At the PBEsol on r2SCAN geometries level, substitutional Au on the Ru site in RuTi (Pm-3m) (remark: not checked against measurements) shows a heat of solution of gold (references: bulk Au and bulk Ru) of 1.44 eV.

According to r2SCAN, Cu on Al's site at the Al core of the 30° Shockley partial in AlAs (F-43m) (Burgers vector 1/6⟨112⟩, line along ⟨110⟩, glide plane (111), core structure: glide set, with its core atoms paired along the line, one defect per 16.1 Å of line) (remark: this method missed its lab check in Si) has a segregation energy to the dislocation with E_F at VBM + 0.69 eV, sign chosen so that positive means attraction of 1.67 eV and a segregation energy to the dislocation with E_F at VBM + 1.4 eV, sign chosen so that positive means attraction of 0.48 eV.

According to PBEsol + harmonic transition-state theory on rescaled RPBE geometries and vibrations, diffusion of interstitial P in Co (P6_3/mmc) (FM order, maximum over all directions, reached in the (001) plane, PH3/H2 atmosphere with 1 bar of each gas, extrapolated from the dilute limit with compound formation suppressed) (remark: not checked against measurements) has a log₁₀ of the permeability Φ (atoms m⁻¹ s⁻¹) at 100 °C of -5.7, a log₁₀ of the permeability Φ (atoms m⁻¹ s⁻¹) at 400 °C of 7.5 and a log₁₀ of the permeability Φ (atoms m⁻¹ s⁻¹) at 800 °C of 13.8.

At the r2SCAN+rVV10 level, HfO2:Ti (Pca2₁, Ti on 6.25% of cation sites) (epitaxially strained to the (001) plane of the polar phase at +2% biaxial strain, in its own lowest-energy orientation, single Hf30Ti2O64 SQS) (remark: not checked against measurements) shows an energy relative to the polar o-phase (Pca2_1) film of -13.0 meV per formula unit.

According to HSE06, substitutional S on the O site neighboring substitutional Mg on the Ga site in beta-Ga2O3 (C2/m) (minimum-energy configuration at every charge state) (remark: not checked against measurements) has a change in defect formation energy at -1.5% volumetric strain under hydrostatic deformation, charge state +1, Fermi level at the VBM of 210 meV, a change in defect formation energy at +1.5% volumetric strain under hydrostatic deformation, charge state +1, Fermi level at the VBM of -211 meV, an E_form(ε_biax = -2%) − E_form(ε_biax = 0), (001) plane, q = +1, E_F = E_V of 272 meV, an E_form(ε_biax = +2%) − E_form(ε_biax = 0), (001) plane, q = +1, E_F = E_V of -179 meV, a formation energy change ΔE_form at the VBM for defect charge +1 (uniaxial stress ∥ [100], -1% strain) of -15 meV and a formation energy change ΔE_form at the VBM for defect charge +1 (uniaxial stress ∥ [100], +1% strain) of 19 meV.

At the r2SCAN+rVV10//rev-vdW-DF2 level, SiH2I2* → SiH2I* + I* on Br-precovered, Si-terminated tetragonal MoSi2(112) (6.5 Br/nm²) (periodic surface cell of 1.24 square nanometres) (remark: the same calculation in rev-vdW-DF2 missed its lab check on clean surfaces' barriers; the surface itself rearranges; the layer has a lower arrangement that the search missed; the barrier may be too high, as the path starts above the reactants' lowest state; the layer rearranges into a higher form than its reference, and a lower one may exist) shows a reaction barrier measured from the adsorbed reactant of 2.41 eV.

At the r2SCAN+rVV10 level, a free-standing (100) film of 6 cation layers cut from polar orthorhombic (Pca21) HfO2 (polar axis c, 1×2 cell, bare, doped with 2 Sm for Hf and 1 O vacancy per 51 Å² cell, dopants in the second cation layer) (remark: not checked against measurements; the k-mesh can miss a band edge; 4f levels left out) shows an ionisation energy I for the face near the dopant sites of 7.01 eV, an ionisation potential of the surface furthest from the dopants of 7.67 eV, an electron affinity E_ea of the film face nearer the dopant atoms of 3.26 eV, an electron affinity of the far surface of 3.93 eV and a calculated band gap (counting any surface states) of 3.74 eV.

At the DD-PBE0 on HSE06 geometries level, substitutional Cd on the In site in c-In2O3 (charge 0, spin 1/2, on the In site with 6 O at a mean 2.19 Å, about C2 symmetry, nucleus: In with 6 O at 2.13 to 2.23 Å, 2.22 Å from the atom with the most spin, mean of 2 alike) shows a NQCC of ¹¹⁵In of 124 MHz and a spin-up minus spin-down electron count in the atom's Voronoi cell of -0.002 electrons.

At the DD-PBE0 on r2SCAN geometries level, an extra Ni atom in amorphous Ta3N5 (Fermi level at mid-gap) (remark: not checked against measurements; a learned potential made the glass) shows a ground-state charge state of 2 e.

According to HSE06, a single Mg atom adsorbed on a suspended 2H-MoTe2 monolayer (remark: such values missed their lab check) has a donor level (1+/0) above E_v of 0.61 eV, a donor level (1+/0) below E_c of 0.96 eV and a (+1/0) transition level referenced to vacuum of -4.61 eV.

According to r2SCAN with half a core hole, the mean spectrum of 8 random O atoms in amorphous ternary oxide containing gallium and zinc in a mole ratio of 5 to 1 (sample 8, generated by quenching, no defect introduced, smeared by 1 eV, energy axis anchored to the peak position measured for ZnO) (remark: not checked against measurements; a learned potential made the glass) has a X-ray absorption cross section at the single peak of the oxygen K edge of 1.07 Mb.

According to r2SCAN+rVV10, an SnS-type monolayer of SnGeS2 (Ge and S above, Sn and S below) (in a form with no polar shift, on the polar form's lattice) (remark: not checked against measurements) has a relative energy (polar phase set to zero) of 497.21 meV per 4-atom cell.

According to r2SCAN, an O atom (bonded to 2 Ga and 2 Zn; 3.23 Å from the defect) at interstitial H (charge -1; as H on metal; nearest metals Zn at 1.7 Å, Zn at 1.7 Å, Zn at 3.2 Å, Ga at 3.3 Å and Ga at 3.3 Å) in amorphous ternary oxide containing gallium and zinc in a mole ratio of 1 to 1 (remark: such values missed their lab check; a learned potential made the glass; usually not the lowest form at this charge) has a ¹⁷O quadrupole coupling C_Q (eQV_zz/h) of -2.61 MHz and a η_Q of 0.22.

According to HSE06 on r2SCAN geometries, an In atom (neighbours O at 2.04, 2.09, 2.18, 2.19 and 2.33 Å; nearest metal Zn at 3.15 Å; 2.38 Å from the defect) at an O vacancy (charge +2; the missing O was bonded to 1 In, 1 Ga and 1 Zn; nearest metals Zn at 2.2 Å, In at 2.4 Å, Ga at 2.7 Å, Ga at 3.2 Å and Ga at 3.8 Å) in amorphous oxide with a metal composition of In:Ga:Zn = 1:4:1 (remark: such values missed their lab check, which had only other elements; a learned potential made the glass) has a QCC C_Q for In-115 of -369 MHz and a η_Q of 0.80.

According to r2SCAN with a full core hole, an O atom (neighbours Ga at 1.85 Å (which has 5 O), In at 2.04 Å (6 O), In at 2.24 Å (6 O)) in amorphous ternary oxide containing indium and gallium in a mole ratio of 1 to 5 (sample 2, generated by quenching, no defect introduced, smeared by 1 eV, energy axis anchored to the peak position measured for ZnO) (remark: not checked against measurements; a learned potential made the glass) has an O K-edge absorption intensity at the top of peak 1 of 4 (as a cross section) of 0.99 Mb, a cross section at the 2nd of 4 maxima in the O K-edge NEXAFS of 0.87 Mb, a photoabsorption cross-section σ at the 3rd of 4 O K-edge peaks of 0.79 Mb and an O K-edge absorption cross section at the 4th of 4 peaks of 0.34 Mb.

According to r2SCAN with semicore states, a Zn atom (bonded to 4 O at 1.98 to 2.04 Å) (the lower in coupling of 2 such) in amorphous ternary oxide containing indium and zinc in a mole ratio of 1 to 2 (undefected host, quenched structure no. 7) (remark: such values missed their lab check; a learned potential made the glass) has a ⁶⁷Zn C_Q of -15.1 MHz.

At the r2SCAN+rVV10 level, a single F atom adsorbed on a suspended 2H-WTe2 monolayer shows a stable charge state at midgap Fermi level of -1 e.

According to r2SCAN, vacancy-assisted Na migration in HfB2 (P6/mmm) (replacing hafnium, with a hafnium-site vacancy as its partner) (remark: not checked against measurements; activation energies built on it missed their lab check) has a migration barrier within the (001) plane of 5.46 eV, an upper bound on the barrier to 3D long-range migration, E_m of 9.03 eV and a highest transition-state energy among the impurity hops, referenced to the ground-state impurity–vacancy complex of 2.34 eV.

At the rev-vdW-DF2 level, a cluster of 4 platinum atoms on an octahedrally coordinated (1T) PtSe2 monolayer (without surface reaction) (remark: the same calculation in r2SCAN+rVV10 missed its lab check; rests on an intact structure that is metastable against reacting with the surface) shows a total energy difference, heaped or upright configuration minus flat-lying configuration of -0.43 eV.

According to r2SCAN+rVV10, the reaction Al* + F* + Htfac(g) → Al(tfac)* + HF(g) (tfac = trifluoroacetylacetonate) at a top Al atom (originally bonded to 5 F) on α-AlF3(01-12) at its fivefold site (1.92 nm² cell) (remark: not checked against measurements) has a ΔE_rxn for the ligand-uptake step of -1.47 eV.

At the LDA level, Pb-alloyed RP Sr5Ti4O13 (4 Sr → Pb per 2 f.u.) (most stable ordering found, relaxed to zero stress, space group P-1, a ≤ b in the undistorted Ruddlesden-Popper cell, single domain at 0 K, clamped lattice) (remark: the same calculation in r2SCAN+rVV10 missed its lab check) shows an orientationally averaged static dielectric constant of 154, an ε_s along a of 191, a b-axis static k value of 108 and a zero-frequency relative permittivity for E ∥ c of 164.

At the r2SCAN on HSE06 geometries level, substitutional Ti on the Hf site neighboring substitutional Al on the Zr site in HfZrO4 (Pc) (polar orthorhombic phase, Hf and Zr in alternate (001) planes, charge 0, spin 1/2, about C1 symmetry, nucleus: Zr with 7 O at 2.03 to 2.30 Å, 3.69 Å from the atom with the most spin) (remark: a lower, rearranged state exists; the isotropic part is numerically unsure by about 3 MHz; the isotropic part lacks core polarization; in a test radical the isotropic part was over 25% off the all-electron value) shows a ⁹¹Zr Fermi contact term A_iso of 2.64 MHz.

According to LAK on r2SCAN geometries, an In atom (bonded to 5 O; 3.12 Å from the defect) at interstitial H (charge -1; as H on metal; nearest metals Zn at 1.7 Å, In at 1.9 Å, In at 3.1 Å, Zn at 3.2 Å and In at 3.2 Å) in amorphous oxide with a metal composition of In:Ga:Zn = 4:1:1 (remark: such values missed their lab check, which had only other elements; a learned potential made the glass; usually not the lowest form at this charge) has a QCC C_Q for In-115 of 66 MHz.

At the B3LYP-D4/C-PCM level, the aqueous acid-hydrolysis intermediate for Ge-Si bond cleavage in the SiGe cluster model Ge(OH)3-SiH3 with H3O⁺ (3 further explicit waters, etchant at 1 mol/L, dissociative path; at this point: with the bond broken and nothing in its place) shows an internuclear distance of the scissile Ge–Si bond to the leaving group of 3.188 angstrom.